Relaxed structures from a DFT study of PH3 adsorbed on hydroxylated monoclinic ZrO2(001), with 7.5 bridging OH per nm²

They can include metastable forms and reference structures, such as a clean host or a free molecule. Learned potentials proposed many of the starting structures, and made any amorphous part.

A slab (H19O72PZr32), relaxed in r2SCAN+rVV10 with the first 36 atoms held:
124
Lattice="10.2553 0 0 0 10.4642 0 0 0 29" pbc="T T F"
H 3.344 1.965 5.001
H 8.471 1.965 5.001
H 3.344 7.197 5
H 8.47 7.197 5.002
O 3.894 1.322 5.456
O 9.021 1.323 5.457
O 3.893 6.554 5.456
O 9.021 6.554 5.457
H 0.603 0.282 5.557
H 5.73 0.278 5.562
H 0.602 5.511 5.561
H 5.73 5.51 5.561
O 4.349 3.903 5.783
O 9.478 3.904 5.783
O 4.349 9.136 5.783
O 9.477 9.136 5.783
O 1.222 0.825 6.076
O 6.349 0.824 6.078
O 1.222 6.057 6.077
O 6.349 6.056 6.077
Zr 3.026 5.014 6.702
Zr 8.153 5.014 6.702
Zr 3.026 10.246 6.702
Zr 8.154 10.246 6.702
Zr 5.121 2.435 6.93
Zr 10.249 2.435 6.93
Zr 5.122 7.667 6.93
Zr 10.249 7.667 6.93
O 1.74 3.493 7.247
O 6.868 3.492 7.246
O 1.74 8.725 7.247
O 6.868 8.724 7.247
O 3.649 1.244 8.036
O 8.777 1.244 8.037
O 3.649 6.476 8.036
O 8.777 6.476 8.037
O 4.067 3.924 8.341
O 9.2 3.925 8.338
O 4.069 9.157 8.338
O 9.198 9.157 8.336
O 0.86 1.639 8.844
O 5.986 1.643 8.848
O 0.862 6.87 8.848
O 5.985 6.875 8.846
Zr 2.493 2.803 9.243
Zr 7.626 2.799 9.238
Zr 2.497 8.033 9.241
Zr 7.625 8.031 9.238
Zr 4.756 0.225 9.675
Zr 9.885 0.222 9.674
Zr 4.759 5.455 9.675
Zr 9.893 5.452 9.679
O 1.316 4.282 10.006
O 6.448 4.292 9.979
O 1.311 9.513 9.994
O 6.441 9.52 9.985
O 3.184 1.341 10.629
O 8.316 1.336 10.626
O 3.185 6.568 10.633
O 8.319 6.568 10.628
O 3.661 3.884 10.933
O 8.795 3.874 10.919
O 3.656 9.11 10.921
O 8.785 9.109 10.916
O 0.405 0.926 11.563
O 5.518 0.917 11.571
O 5.528 6.148 11.564
O 0.401 6.153 11.581
Zr 2.103 4.998 11.899
Zr 7.22 4.986 11.868
Zr 2.093 10.224 11.874
Zr 7.215 10.224 11.869
Zr 4.343 2.431 12.313
Zr 9.486 2.423 12.31
Zr 4.345 7.644 12.311
Zr 9.462 7.652 12.307
O 6.031 3.517 12.648
O 0.9 3.539 12.694
O 0.868 8.791 12.686
O 6.005 8.776 12.67
O 2.765 1.296 13.226
O 7.911 1.29 13.216
O 2.764 6.542 13.239
O 7.878 6.522 13.22
O 3.231 4 13.542
O 8.351 3.978 13.496
O 3.216 9.208 13.507
O 8.332 9.21 13.495
O 5.074 1.768 14.317
O 10.216 1.756 14.34
O 5.062 7.006 14.31
O 10.156 7.025 14.327
Zr 1.726 2.791 14.625
Zr 6.857 2.763 14.585
Zr 1.69 8.008 14.597
Zr 6.837 8.012 14.601
Zr 3.821 0.212 14.83
Zr 8.933 0.207 14.853
Zr 8.914 5.448 14.855
Zr 3.792 5.493 14.942
O 5.651 4.385 15.331
O 0.494 4.435 15.398
O 5.677 9.702 15.375
O 0.507 9.68 15.459
H 1.149 10.364 15.745
O 2.471 1.283 15.794
O 7.587 1.294 15.782
H 1.119 5.101 15.772
O 2.262 6.475 15.755
O 7.564 6.538 15.79
H 6.298 10.318 15.814
H 6.242 4.949 15.859
O 3.02 9.054 16.021
O 2.955 3.875 16.123
O 8.077 3.878 16.078
O 8.098 9.103 16.076
H 3.533 3.211 16.511
H 8.64 3.233 16.512
H 8.659 8.443 16.491
H 2.701 9.179 16.917
P 4.739 6.568 17.542
H 5.247 7.886 17.553
H 5.686 6.016 18.434
H 3.7 6.764 18.478

A slab (H19O72PZr32), relaxed in r2SCAN+rVV10 with the first 36 atoms held:
124
Lattice="10.2553 0 0 0 10.4642 0 0 0 29" pbc="T T F"
H 3.344 1.965 5.001
H 8.471 1.965 5.001
H 3.344 7.197 5
H 8.47 7.197 5.002
O 3.894 1.322 5.456
O 9.021 1.323 5.457
O 3.893 6.554 5.456
O 9.021 6.554 5.457
H 0.603 0.282 5.557
H 5.73 0.278 5.562
H 0.602 5.511 5.561
H 5.73 5.51 5.561
O 4.349 3.903 5.783
O 9.478 3.904 5.783
O 4.349 9.136 5.783
O 9.477 9.136 5.783
O 1.222 0.825 6.076
O 6.349 0.824 6.078
O 1.222 6.057 6.077
O 6.349 6.056 6.077
Zr 3.026 5.014 6.702
Zr 8.153 5.014 6.702
Zr 3.026 10.246 6.702
Zr 8.154 10.246 6.702
Zr 5.121 2.435 6.93
Zr 10.249 2.435 6.93
Zr 5.122 7.667 6.93
Zr 10.249 7.667 6.93
O 1.74 3.493 7.247
O 6.868 3.492 7.246
O 1.74 8.725 7.247
O 6.868 8.724 7.247
O 3.649 1.244 8.036
O 8.777 1.244 8.037
O 3.649 6.476 8.036
O 8.777 6.476 8.037
O 4.067 3.925 8.342
O 9.199 3.925 8.338
O 4.069 9.156 8.337
O 9.197 9.157 8.337
O 0.861 1.639 8.844
O 5.987 1.641 8.846
O 0.862 6.87 8.846
O 5.985 6.875 8.847
Zr 2.493 2.803 9.243
Zr 7.625 2.8 9.239
Zr 2.497 8.032 9.24
Zr 7.625 8.03 9.238
Zr 4.757 0.224 9.674
Zr 9.885 0.223 9.674
Zr 4.758 5.456 9.677
Zr 9.892 5.453 9.679
O 1.316 4.283 10.003
O 6.447 4.294 9.981
O 1.31 9.512 9.994
O 6.439 9.513 9.99
O 3.185 1.339 10.629
O 8.315 1.336 10.624
O 3.185 6.569 10.633
O 8.318 6.567 10.63
O 3.662 3.882 10.931
O 8.793 3.876 10.918
O 3.657 9.109 10.919
O 8.784 9.108 10.919
O 0.404 0.93 11.562
O 5.521 0.917 11.564
O 0.403 6.157 11.577
O 5.525 6.152 11.573
Zr 2.105 5 11.895
Zr 7.218 4.986 11.87
Zr 2.092 10.225 11.873
Zr 7.215 10.223 11.87
Zr 4.344 2.424 12.312
Zr 9.488 2.427 12.306
Zr 4.342 7.653 12.315
Zr 9.464 7.65 12.31
O 6.033 3.51 12.643
O 0.896 3.55 12.691
O 0.86 8.796 12.689
O 5.998 8.788 12.69
O 2.763 1.301 13.225
O 7.916 1.288 13.212
O 2.768 6.537 13.239
O 7.878 6.524 13.225
O 3.235 3.996 13.538
O 8.352 3.98 13.495
O 3.203 9.217 13.494
O 8.332 9.21 13.501
O 5.09 1.741 14.312
O 10.212 1.77 14.335
O 5.058 7.019 14.335
O 10.168 7.012 14.329
Zr 1.724 2.797 14.62
Zr 6.864 2.751 14.579
Zr 1.694 8.019 14.604
Zr 6.842 8.014 14.611
Zr 3.803 0.219 14.847
Zr 8.945 0.21 14.85
Zr 8.915 5.448 14.856
Zr 3.804 5.484 14.929
O 5.664 4.387 15.304
O 0.5 4.444 15.411
O 0.516 9.671 15.442
O 5.632 9.655 15.441
O 2.479 1.32 15.79
O 7.601 1.292 15.779
H 6.257 4.956 15.827
H 1.119 5.082 15.825
O 2.338 6.524 15.777
O 7.568 6.538 15.795
H 1.139 10.259 15.911
H 6.26 10.252 15.892
O 2.955 3.892 16.123
O 8.077 3.875 16.077
O 2.967 9.109 16.071
O 8.095 9.111 16.079
H 3.581 8.473 16.447
H 3.498 3.206 16.523
H 8.636 3.229 16.515
H 8.658 8.459 16.504
P 4.768 6.289 17.677
H 5.003 7.641 18.028
H 5.887 5.767 18.364
H 3.798 6.033 18.669

A slab (H19O72PZr32), relaxed in r2SCAN+rVV10 with the first 36 atoms held:
124
Lattice="10.2553 0 0 0 10.4642 0 0 0 29" pbc="T T F"
H 3.344 1.965 5.001
H 8.471 1.965 5.001
H 3.344 7.197 5
H 8.47 7.197 5.002
O 3.894 1.322 5.456
O 9.021 1.323 5.457
O 3.893 6.554 5.456
O 9.021 6.554 5.457
H 0.603 0.282 5.557
H 5.73 0.278 5.562
H 0.602 5.511 5.561
H 5.73 5.51 5.561
O 4.349 3.903 5.783
O 9.478 3.904 5.783
O 4.349 9.136 5.783
O 9.477 9.136 5.783
O 1.222 0.825 6.076
O 6.349 0.824 6.078
O 1.222 6.057 6.077
O 6.349 6.056 6.077
Zr 3.026 5.014 6.702
Zr 8.153 5.014 6.702
Zr 3.026 10.246 6.702
Zr 8.154 10.246 6.702
Zr 5.121 2.435 6.93
Zr 10.249 2.435 6.93
Zr 5.122 7.667 6.93
Zr 10.249 7.667 6.93
O 1.74 3.493 7.247
O 6.868 3.492 7.246
O 1.74 8.725 7.247
O 6.868 8.724 7.247
O 3.649 1.244 8.036
O 8.777 1.244 8.037
O 3.649 6.476 8.036
O 8.777 6.476 8.037
O 4.068 3.924 8.337
O 9.197 3.925 8.337
O 4.067 9.157 8.342
O 9.199 9.157 8.338
O 0.862 1.638 8.846
O 5.985 1.643 8.848
O 0.861 6.871 8.844
O 5.988 6.873 8.845
Zr 2.497 2.8 9.24
Zr 7.625 2.798 9.238
Zr 2.493 8.035 9.243
Zr 7.625 8.032 9.239
Zr 4.758 0.224 9.677
Zr 9.892 0.221 9.679
Zr 4.757 5.455 9.674
Zr 9.885 5.455 9.674
O 1.31 4.28 9.994
O 6.439 4.281 9.99
O 1.316 9.515 10.003
O 6.447 9.525 9.981
O 3.185 1.337 10.633
O 8.317 1.335 10.63
O 3.185 6.571 10.628
O 8.315 6.568 10.624
O 3.657 3.877 10.919
O 8.784 3.876 10.919
O 3.662 9.114 10.931
O 8.793 9.108 10.918
O 0.403 0.925 11.577
O 5.525 0.92 11.573
O 5.521 6.149 11.564
O 0.404 6.162 11.562
Zr 2.092 4.993 11.873
Zr 7.215 4.99 11.87
Zr 2.105 10.231 11.895
Zr 7.218 10.218 11.87
Zr 4.341 2.421 12.315
Zr 9.464 2.418 12.31
Zr 4.344 7.656 12.312
Zr 9.488 7.659 12.306
O 6.033 8.742 12.643
O 0.859 3.564 12.689
O 5.998 3.556 12.689
O 0.896 8.782 12.69
O 2.768 1.305 13.239
O 7.878 1.292 13.224
O 2.763 6.533 13.225
O 7.915 6.52 13.212
O 3.203 3.985 13.494
O 8.332 3.977 13.501
O 3.235 9.228 13.538
O 8.352 9.211 13.495
O 5.057 1.787 14.335
O 10.168 1.78 14.329
O 5.09 6.973 14.312
O 10.212 7.002 14.334
Zr 1.693 2.786 14.604
Zr 6.842 2.782 14.61
Zr 1.723 8.028 14.62
Zr 6.864 7.983 14.579
Zr 8.945 5.442 14.85
Zr 3.802 5.45 14.847
Zr 8.915 0.216 14.856
Zr 3.804 0.252 14.929
O 5.665 9.62 15.305
O 0.516 4.439 15.443
O 5.632 4.422 15.44
O 0.499 9.675 15.41
O 2.337 1.291 15.777
O 7.568 1.306 15.795
O 7.601 6.524 15.779
O 2.479 6.551 15.79
H 6.257 10.19 15.825
H 1.119 10.314 15.824
H 1.138 5.027 15.911
H 6.26 5.019 15.892
O 2.967 3.876 16.071
O 8.095 3.879 16.079
O 2.955 9.123 16.123
O 8.078 9.107 16.076
H 3.581 3.239 16.445
H 8.657 3.227 16.504
H 3.497 8.438 16.523
H 8.637 8.46 16.514
P 4.759 1.051 17.68
H 4.978 2.402 18.043
H 5.88 0.533 18.367
H 3.787 0.776 18.666

A slab (H19O72PZr32), relaxed in r2SCAN+rVV10 with the first 36 atoms held:
124
Lattice="10.2553 0 0 0 10.4642 0 0 0 29" pbc="T T F"
H 3.344 1.965 5.001
H 8.471 1.965 5.001
H 3.344 7.197 5
H 8.47 7.197 5.002
O 3.894 1.322 5.456
O 9.021 1.323 5.457
O 3.893 6.554 5.456
O 9.021 6.554 5.457
H 0.603 0.282 5.557
H 5.73 0.278 5.562
H 0.602 5.511 5.561
H 5.73 5.51 5.561
O 4.349 3.903 5.783
O 9.478 3.904 5.783
O 4.349 9.136 5.783
O 9.477 9.136 5.783
O 1.222 0.825 6.076
O 6.349 0.824 6.078
O 1.222 6.057 6.077
O 6.349 6.056 6.077
Zr 3.026 5.014 6.702
Zr 8.153 5.014 6.702
Zr 3.026 10.246 6.702
Zr 8.154 10.246 6.702
Zr 5.121 2.435 6.93
Zr 10.249 2.435 6.93
Zr 5.122 7.667 6.93
Zr 10.249 7.667 6.93
O 1.74 3.493 7.247
O 6.868 3.492 7.246
O 1.74 8.725 7.247
O 6.868 8.724 7.247
O 3.649 1.244 8.036
O 8.777 1.244 8.037
O 3.649 6.476 8.036
O 8.777 6.476 8.037
O 4.067 3.925 8.342
O 9.199 3.925 8.338
O 4.068 9.156 8.337
O 9.197 9.157 8.337
O 0.861 1.639 8.844
O 5.987 1.641 8.846
O 0.862 6.87 8.846
O 5.985 6.875 8.847
Zr 2.493 2.803 9.243
Zr 7.625 2.8 9.239
Zr 2.497 8.032 9.24
Zr 7.625 8.03 9.239
Zr 4.757 0.223 9.674
Zr 9.884 0.223 9.674
Zr 4.758 5.456 9.677
Zr 9.892 5.453 9.679
O 1.316 4.283 10.003
O 6.447 4.293 9.981
O 1.31 9.512 9.994
O 6.439 9.513 9.99
O 3.185 1.339 10.628
O 8.315 1.336 10.624
O 3.185 6.569 10.633
O 8.317 6.567 10.63
O 3.661 3.882 10.931
O 8.793 3.876 10.918
O 3.657 9.108 10.919
O 8.783 9.108 10.919
O 0.404 0.93 11.562
O 5.521 0.917 11.565
O 0.403 6.157 11.577
O 5.525 6.152 11.573
Zr 2.105 4.999 11.895
Zr 7.217 4.986 11.871
Zr 2.091 10.225 11.873
Zr 7.215 10.222 11.87
Zr 4.344 2.423 12.312
Zr 9.487 2.426 12.306
Zr 9.464 7.65 12.31
Zr 4.341 7.653 12.316
O 6.033 3.51 12.644
O 0.896 3.55 12.69
O 0.859 8.796 12.689
O 5.998 8.788 12.69
O 2.762 1.301 13.225
O 7.915 1.288 13.213
O 2.767 6.537 13.239
O 7.877 6.524 13.225
O 3.234 3.996 13.537
O 8.351 3.979 13.495
O 3.203 9.217 13.494
O 8.332 9.21 13.501
O 5.09 1.742 14.312
O 10.211 1.77 14.334
O 5.057 7.019 14.335
O 10.168 7.012 14.329
Zr 1.723 2.796 14.619
Zr 6.863 2.751 14.579
Zr 1.693 8.019 14.604
Zr 6.841 8.014 14.611
Zr 3.802 0.218 14.847
Zr 8.945 0.21 14.85
Zr 8.915 5.448 14.856
Zr 3.803 5.484 14.929
O 5.664 4.388 15.306
O 0.499 4.443 15.41
O 0.516 9.671 15.442
O 5.632 9.655 15.441
O 2.478 1.318 15.79
O 7.601 1.292 15.78
H 6.256 4.958 15.826
H 1.119 5.082 15.823
O 2.336 6.523 15.777
O 7.567 6.538 15.795
H 1.138 10.26 15.91
H 6.259 10.251 15.893
O 2.954 3.89 16.122
O 8.077 3.875 16.077
O 2.967 9.108 16.07
O 8.095 9.111 16.079
H 3.581 8.472 16.445
H 3.497 3.204 16.521
H 8.637 3.228 16.514
H 8.656 8.459 16.505
P 4.747 6.276 17.684
H 4.946 7.626 18.061
H 5.873 5.766 18.371
H 3.775 5.978 18.662
